First-principles data

We ran r2SCAN with HSE06 band edges on a vacancy on the phosphorus sublattice in Zn2Sn2AsP3 (C2) (4c site (0.25, 0.26, 0.77)) (remark: further charges may be stable) and found that its E(0/−) - E_VBM is 0.91 eV and its E_CBM - E(0/−) is 0.48 eV. We ran r2SCAN meta-GGA on a dilute P solute in Nb5Ge3 (I4/mcm) (remark: it replaces Ge) and found that its enthalpy of solution at saturation is 0.43 eV and its ΔV on adding the solute is -3.8 Å³ per solute atom.